{"formula": "Li2HfTaO4", "sg": "I-4m2", "xc": "r2SCAN", "magnetic moment per atom [μ_B/atom]": 0.0}
{"formula": "CsInBr3", "sg": "P-3m1", "xc": "r2SCAN+rVV10", "magnetic moment per atom [μ_B/atom]": 0.0}
{"formula": "Sr5AuBi3", "sg": "P63/mcm", "xc": "r2SCAN", "magnetic moment per atom [μ_B/atom]": 0.0}
{"formula": "LiNiFeO4", "sg": "Imma", "xc": "r2SCAN", "magnetic moment per atom [μ_B/atom]": 0.0}
{"formula": "Zr2Fe11Si6", "sg": "R-3m", "xc": "r2SCAN", "magnetic moment per atom [μ_B/atom]": 0.0}
{"formula": "perovskite CaCrO3", "xc": "r2SCAN+U", "magnetic moment per atom [μ_B/atom]": 0.0}
{"formula": "SrFe2Ge2", "sg": "I4/mmm", "xc": "PBE", "magnetic moment per atom [μ_B/atom]": 0.0}
{"formula": "antiperovskite K3OBr", "xc": "PBE", "magnetic moment per atom [μ_B/atom]": 0.0}
{"formula": "RbAg2Cl3", "sg": "Cmc2_1", "xc": "HSE06", "magnetic moment per atom [μ_B/atom]": 0.0}
{"formula": "KAl3P2S2", "sg": "P-4m2", "xc": "r2SCANh", "magnetic moment per atom [μ_B/atom]": 0.0}
{"formula": "Y2ScH3Te3", "sg": "P-6m2", "xc": "r2SCAN+rVV10", "magnetic moment per atom [μ_B/atom]": 0.0}
{"formula": "La2Pt3Pb2Bi2", "sg": "P-4m2", "xc": "r2SCAN+rVV10", "magnetic moment per atom [μ_B/atom]": 0.0}
{"formula": "Mn5FeC3", "sg": "P2_1", "xc": "r2SCAN", "magnetic moment per atom [μ_B/atom]": 1.7}
{"formula": "CsAgC2", "sg": "P4_2/mmc", "xc": "r2SCAN+rVV10", "magnetic moment per atom [μ_B/atom]": 0.0}
{"formula": "ordered Zr0.5Ti0.5Cu", "sg": "P3m1", "xc": "r2SCAN", "magnetic moment per atom [μ_B/atom]": 0.0}
{"formula": "CeZr3NbN5", "sg": "R3m", "xc": "r2SCAN", "magnetic moment per atom [μ_B/atom]": 0.0}